Computed values

Crystal  Space group  System  Theory  Result
NiFeSc2O6  P21/c, #14  -  PBE+U  enthalpy of formation -2.6 eV/atom
Sn2TiSSe5  P3m1, #156  uniaxial [11-20] strain of -1.5%  PBE+D3(BJ)  atomic volume 23 Å3/atom